DFT results

[DFT (LDA)] SnZnO2 [Pm] (remark: doubtful: the gap is so narrow that the bands may be crossed or inverted): calculated smallest direct gap = 0.626 eV
[DFT-PBEsol] β-quartz GeO2 [P6_222] (remark: doubtful: it includes the strain energy of another functional's geometry): formation energy = -1.53 eV/atom [lab value: GeO2 (hexagonal, α-quartz type, P3121): formation enthalpy -132.3 kcal/mol (298 K)]